Computed values

formula & space group & case & theory & remark & result \\
\hline
Ca$_{2}$MnI$_{6}$ & - & manganese-site copper in a sheet, 1 in 4 & r2SCAN+rVV10 & - & calculated largest E$_{g}$ near the Fermi energy 2.709 eV \\
LaCrF6 & Fm-3m & O substituting for F, 1 in 24 & DFT (PBEsol) & - & net spin magnetization integrated over the cell 11 μB; largest local spin magnetic moment μ$_{spin}$ 2.483 μB \\
tetragonal Na$_{3}$CrO$_{4}$ & I$\bar{4}$2m & (100) slab, 5.0 Å film & DFT (r2SCAN) & - & ionization potential 2.65 eV \\
trigonal Hf$_{3}$ZrC$_{2}$Sn$_{2}$ & P3m1 & neutral carbon vacancy (next to 3 Hf and 3 Zr), 32-atom cell & DFT (r2SCAN) & - & electronic DOS in a window of about ±0.4 eV centered on the Fermi energy 0.410 states/eV per atom \\
rhombohedral RbWCl$_{6}$ & R$\bar{3}$m & (11$\bar{2}$0) slab, 4.7 Å film & DFT (PBEsol) & - & E$_{vac}$ − E$_{F}$ 5.05 eV \\
Ti3MoRh & Cmcm & - & PET-MAD-S 1.6 (machine-learned potential) & without LO-TO splitting & ω$_{max}$(Γ) 297 1/cm \\
monoclinic Sb$_{2}$AsTeS & C2/m & - & rev-vdW-DF2 & - & electronic DOS in a window of about ±0.4 eV centered on the Fermi energy 0.142 states/eV per atom; mixing enthalpy with respect to C2/m Sb$_{2}$AsS$_{2}$ and C2/m Sb$_{2}$AsTe$_{2}$ 6.040 meV/atom \\
tetragonal TiPd$_{3}$Zn$_{2}$ & P4/mmm & (110) slab, 8.1 Å film & AM05 & - & electronic DOS in a window of about ±0.2 eV centered on the Fermi energy 0.795 states/eV per atom; spin polarization near the Fermi level 9.07 %; largest local spin magnetic moment μ$_{spin}$ 0.459 μB \\